In3GaSbP3 (space group R3m) by PET-OMAD-S (machine-learned potential) -> lowest ω_opt(Γ) (< 0 if imaginary) 52.84 1/cm